| crystal | method | remark | energy of substitutional S above the most favourable S configuration there [eV] | energy of the S–vacancy pair on the Cu lattice sites above the S ground-state configuration there [eV] |
|---|---|---|---|---|
| S lattice diffusion in face-centred cubic Cu | PBEsol | the same calculation in r2SCAN missed its lab check | 0.00 | 0.87 |